ReMo₂S₃Se₂Te (space group Cm, #8)
functional: r²SCAN+rVV10
remark: doubtful: the cell and its end members may not have kept one structure
energy of mixing from Mo3S3Se2Te and Re3S3Se2Te in the Cm structure: 30.50 meV/atom